We ran HSE06@PBE on an ultrathin sheet of mercuric sulfate (Pmn21) (2-layer-thick film) and found that its theoretical minimum direct band gap is 3.949 eV. We ran SevenNet-l3i5 (machine-learned potential) on the (0001) surface plane of LiFe6Ge4 (R-3m) (12.7 Å slab) and found that its E_surf is 1.31 J/m2. We ran PET-OMat-S (machine-learned potential) on GdYSb2 (R-3m) and found that its Hill shear modulus is 30.17 GPa, its VRH Young's modulus is 76.57 GPa, its stiffness matrix element C11 is 93.63 GPa, its stiffness matrix element C12 is 30.14 GPa, its stiffness matrix element C13 is 42.05 GPa and its stiffness matrix element C33 is 81.33 GPa. When the (100) surface plane of HfSnO4 (Cmmm) (13.5 Å slab) is calculated with CHGNet 0.3.0 (machine-learned potential), the E_surf is 0.84 J/m2.